compound, space group, system, functional, remark, magnetic moment per atom [Bohr magnetons per atom], expt.
FeCo₂Ir₆, "P3̄1m, no. 162", -, optB86b-vdW, not the ground state, 0.61, -
GdSc₃In₂N₆, "P3m1, no. 156", -, HSE06 hybrid DFT, -, 0.58, -
Ti₂PdAu, "Fm3̄m, no. 225", fixed Sc₂PdAu cell, HSE12s, -, 0.83, -
FeV, "Pm3̄m, no. 221", under biaxial strain of -2% in the (001) plane, rSCAN, doubtful, 0.39, "unstrained FeV (CuZn type, Pm-3m): saturation moment per atom 0.49 μB (0 K, ordered state)"
TiHfZn₄, "F4̄3m, no. 216", fixed TiNbZn₄ cell, r2SCAN meta-GGA, -, 0.42, -
Cr5Pb, Cmmm, -, DFT (PBEsol), doubtful, 0.35, -
CoC₂N₂S₂, "C2/m, no. 12", at a pressure of 2 GPa, r2SCAN+rVV10, -, 0.43, -
MnCo4Ga3, R-3m, -2.4% biaxial strain in the (0001) plane, DFT (PBEsol), -, 0.55, -